We ran one-shot HSE06 on r2SCAN+rVV10 orbitals and geometries on a free-standing (101) slab of tetragonal (P42/nmc) ZrO2 with 5 cation layers (indexed on a 3.6 × 3.6 × 5.2 Å cell, with 1 × (3 O replaced by 2 N) on each face per 45 Å² cell) (remark: not checked against measurements; it may have no barrier to the lower form; only metastable; the k-mesh can miss a band edge) and found that its electron affinity (from the bulk band edge, face with the higher vacuum level) is 2.21 eV and its electron affinity (from the bulk band edge, face with the lower vacuum level) is 1.86 eV.
We ran r2SCAN+rVV10 on an isolated slab with 8 metal-atom layers built from bulk P21/c HfO2 in the (110) orientation (with 1 × (O replaced by NH) on each face per 38 Å² cell) (remark: not checked against measurements; sensitive to the arrangement of H; the k-mesh can miss a band edge) and found that its electron affinity (from the bulk band edge, mean of both faces) is 1.35 eV.
We ran HSE06 on r2SCAN+rVV10 geometries on an isolated slab with 2 metal-atom layers built from bulk P21/c Hf0.5Zr0.5O2 in the (010) orientation (Hf and Zr in alternate planes, bare) (remark: not checked against measurements; it may have no barrier to the lower form; only metastable; the k-mesh can miss a band edge) and found that its electron affinity (from the bulk band edge, face with the higher vacuum level) is 3.10 eV and its electron affinity (from the bulk band edge, face with the lower vacuum level) is 2.87 eV.
When a free-standing (100) film of 5 cation layers cut from body-centred tetragonal (P42/mnm) AlN (indexed on a 5.3 × 5.3 × 3.1 Å cell, bare) is calculated with HSE06 on r2SCAN+rVV10 geometries (remark: not checked against measurements; the k-mesh can miss a band edge), the electron affinity (from the bulk band edge, mean of both faces) is 1.43 eV.
We ran one-shot HSE06 on r2SCAN+rVV10 orbitals and geometries on a free-standing (100) film of 6 cation layers cut from β (C2/m) Ga2O3 (indexed on a 12.2 × 3.0 × 5.8 Å cell, 2×1 cell, with 1 NH3 taken up on each face per 35 Å² cell) (remark: not checked against measurements; sensitive to the arrangement of H; the k-mesh can miss a band edge) and found that its electron affinity (from the bulk band edge, mean of both faces) is 1.42 eV.
We ran one-shot HSE06 on r2SCAN+rVV10 orbitals and geometries on a freestanding (001)-oriented rutile TiO2 (P42/mnm) film 7 cation layers thick (bare) (remark: not checked against measurements; one-shot gaps come out too wide in this compound; the k-mesh can miss a band edge) and found that its electron affinity (mean of both faces) is 3.05 eV and its calculated band gap (counting any surface states) is 3.76 eV.